CuInTe2 (110)/GaSb (110) heterostructure by r²SCAN+rVV10 => valence band lineup (CuInTe2 measured from GaSb) -0.15 eV
InAlAs2 (110) contacted by VPt2 by r2SCAN => interface energy E_int 0.67 J/m2